DFT results

trigonal lithium cobalt nitride (Li2CoN) in P-3m1, No. 164
functional: r²SCAN
ΔEf: -0.38 eV/atom

trigonal Ti9C2O4 in P-3c1, No. 165
functional: r²SCAN
bulk modulus B: 213 GPa